Simulation summary

We ran HSE06 on r2SCAN geometries on an O atom (bonded to 1 In and 3 Zn; 3.96 Å from the defect) at interstitial H (charge -1; as H on metal; nearest metals In at 1.8 Å, In at 1.9 Å, Zn at 2.6 Å, Ga at 2.8 Å and In at 3.4 Å) in amorphous InGaZnO4 of low density (5.24 g/cm³) (remark: such values missed their lab check; a learned potential made the glass; usually not the lowest form at this charge; includes a lasting rearrangement of the glass) and found that its ¹⁷O quadrupole coupling constant (C_Q) is 2.06 MHz.

We ran LAK on r2SCAN geometries on an O atom (bonded to 2 In and 1 Zn; 2.73 Å from the defect) at interstitial H (charge -1; as H on metal; nearest metals In at 1.8 Å, In at 2.0 Å, In at 2.9 Å, Zn at 3.0 Å and Zn at 3.0 Å) in amorphous indium gallium zinc oxide with an atomic ratio of In:Ga:Zn = 1:1:2 (remark: such values missed their lab check; a learned potential made the glass; usually not the lowest form at this charge; includes a lasting rearrangement of the glass) and found that its ¹⁷O quadrupole coupling constant (C_Q) is 5.04 MHz.

When an O atom (bonded to 2 Ga and 1 Zn; 3.65 Å from the defect) (the higher in coupling of 2 such) at interstitial H (charge -1; as H on metal; nearest metals Ga at 1.6 Å, Ga at 2.4 Å, Zn at 2.4 Å, Ga at 2.8 Å and Zn at 2.9 Å) in amorphous In-Ga-Zn oxide (In:Ga:Zn = 1:3:2) is calculated with LAK on r2SCAN geometries (remark: such values missed their lab check; a learned potential made the glass; usually not the lowest form at this charge; includes a lasting rearrangement of the glass), the ¹⁷O quadrupole coupling constant (C_Q) is 5.22 MHz.

When an O atom (neighbours Zn at 2.00 Å (which has 4 O), Zn at 2.08 Å (5 O), In at 2.11 Å (4 O), In at 2.15 Å (4 O); 2.41 Å from the defect) at an O vacancy holding one H (charge +1; as H on metal; the missing O was bonded to 4 In; nearest metals In at 2.2 Å, In at 2.2 Å, In at 2.5 Å, In at 3.1 Å and Zn at 3.4 Å) in amorphous indium gallium zinc oxide with an atomic ratio of In:Ga:Zn = 10:1:1 is calculated with HSE06 on r2SCAN geometries (remark: such values missed their lab check; a learned potential made the glass), the ¹⁷O quadrupole coupling constant (C_Q) is 2.23 MHz and the EFG tensor asymmetry is 0.49.

We ran r2SCAN meta-GGA on an O atom (bonded to 2 In and 1 Ga; 2.87 Å from the defect) at interstitial H (charge +1; as a hydroxyl; nearest metals Zn at 2.3 Å, Zn at 2.4 Å, Zn at 2.8 Å, In at 2.9 Å and Zn at 2.9 Å) in amorphous In-Ga-Zn oxide (In:Ga:Zn = 4:2:3) (remark: such values missed their lab check; a learned potential made the glass) and found that its ¹⁷O quadrupole coupling constant (C_Q) is 4.08 MHz and its EFG tensor asymmetry is 0.72.

We ran LAK on r2SCAN geometries on an O atom (bonded to 3 In at 2.04 to 2.15 Å) in In2O3 in the amorphous phase (sample 2, generated by quenching, no defect introduced) (remark: such values missed their lab check; a learned potential made the glass) and found that its ¹⁷O quadrupole coupling constant (C_Q) is 4.60 MHz.

We ran r2SCAN with semicore states on an O atom (bonded to 2 In, 1 Ga and 1 Zn at 2.00 to 2.35 Å) in amorphous indium gallium zinc oxide with an atomic ratio of In:Ga:Zn = 3:2:1 (sample 2, generated by quenching, no defect introduced) (remark: such values missed their lab check; a learned potential made the glass) and found that its ¹⁷O quadrupole coupling constant (C_Q) is 3.99 MHz.

We ran r2SCAN meta-GGA on an O atom (bonded to 2 In and 1 Zn; 3.48 Å from the defect) at an O vacancy (charge 0; the missing O was bonded to 3 In and 1 Zn; nearest metals In at 1.7 Å, Zn at 1.8 Å, In at 2.2 Å, In at 3.0 Å and In at 3.3 Å) in amorphous In-Zn oxide (In:Zn = 2:1) (remark: such values missed their lab check; a learned potential made the glass; it may ionize in a larger cell) and found that its ¹⁷O quadrupole coupling constant (C_Q) is 3.02 MHz and its EFG tensor asymmetry is 0.24.

We ran r2SCAN meta-GGA on an O atom (neighbours Zn at 2.05 Å (which has 4 O), Ga at 2.08 Å (4 O), In at 2.16 Å (6 O), In at 2.19 Å (6 O); 3.81 Å from the defect) at interstitial H (charge -1; as H on metal; nearest metals Ga at 1.8 Å, In at 2.1 Å, Zn at 2.6 Å, Zn at 2.7 Å and In at 3.0 Å) in amorphous indium gallium zinc oxide with an atomic ratio of In:Ga:Zn = 2:1:1 (remark: such values missed their lab check; a learned potential made the glass; usually not the lowest form at this charge) and found that its ¹⁷O quadrupole coupling constant (C_Q) is 1.35 MHz and its EFG tensor asymmetry is 0.14.

We ran LAK on r2SCAN geometries on an O atom (bonded to 2 Ga and 1 Zn; 3.95 Å from the defect) at an O vacancy holding two H (charge +2; as one H on metal and a hydroxyl; the missing O was bonded to 1 Ga and 3 Zn; nearest metals Ga at 1.8 Å, Zn at 2.1 Å, Zn at 2.3 Å, Zn at 2.8 Å and Zn at 3.3 Å) in amorphous indium gallium zinc oxide with an atomic ratio of In:Ga:Zn = 1:3:6 (remark: such values missed their lab check; a learned potential made the glass; the structure isn't a minimum in HSE06) and found that its ¹⁷O quadrupole coupling constant (C_Q) is 4.64 MHz.

When an O atom (bonded to 2 In, 1 Ga and 1 Zn; 3.88 Å from the defect) at interstitial H (charge +1; as a hydroxyl; nearest metals In at 2.4 Å, In at 2.6 Å, In at 2.8 Å, In at 2.9 Å and In at 3.4 Å) in amorphous indium gallium zinc oxide with an atomic ratio of In:Ga:Zn = 3:1:2 is calculated with HSE06 on r2SCAN geometries (remark: such values missed their lab check; a learned potential made the glass), the ¹⁷O quadrupole coupling constant (C_Q) is 2.79 MHz.

When an O atom (bonded to 3 In at 2.04 to 2.13 Å) in amorphous In-Ga-O with In:Ga = 3:1 (sample 3, generated by quenching, no defect introduced) is calculated with LAK on r2SCAN geometries (remark: such values missed their lab check; a learned potential made the glass), the ¹⁷O quadrupole coupling constant (C_Q) is 5.24 MHz.